Computed values

Crystal, Space group, Case, Functional, Remark, Result, experiment
K3 Nb2 O9 Ta1, P4mm, "ε_[110] = +1%, uniaxial", GGA-PBEsol, -, lattice constant a 3.991 Å; lattice constant c 12.05 Å; density 5.434 g/cm³; mean distance to the nearest neighbour 2.116 Å; shortest distance from Nb to its first shell of neighbours 1.895 Å; longest distance from Nb to its first shell of neighbours 2.120 Å, -
ScTi6Sn6, P6/mmm, -, LDA, -, density of states within about 0.4 eV of the Fermi level 0.999 states/eV per atom, -
Cd2 Mg1 S4 Zn1, P3m1, +1.5% isotropic strain within the (0001) plane, GGA-PBEsol, without LO-TO splitting, highest zone-center phonon 366 cm⁻¹, -
CoNiCu2, Pmm2, +2% uniaxial strain along [100], GGA-PBE, -, magnetic moment 0.51 μB per atom, -
Ba1 O6 Sr1 Zr2, P4/mmm, -0.8% isotropic strain within the (110) plane, MACE-MPA-0+D3(BJ) (machine-learned potential), -, "energy relative to the unstrained cell 1.801 meV/atom; mean in-plane stress, positive in tension -2.458 GPa", -
S2 Zr1, Pbcn, -, GGA-PBEsol, -, density 3.938 g/cm³; mean distance to the nearest neighbour 2.510 Å; lattice constant a 5.687 Å; lattice constant b 7.282 Å; lattice constant c 18.98 Å; mean distance from the S site to its 3 nearest neighbours 2.542 Å, S2 Zr1 (P-3m1): density 3.81 g/cm³
ordered Si0.5Ge0.5, I-4m2, -, GGA-PBE, -, volume 22.1 Å³ per atom, -
O2 Pb1 Sn1, -, "sheet, biaxial strain ε∥ = +1%", WC, -, "energy relative to the unstrained cell 1.114 meV/atom; mean in-plane stress, positive in tension 0.636 N/m", -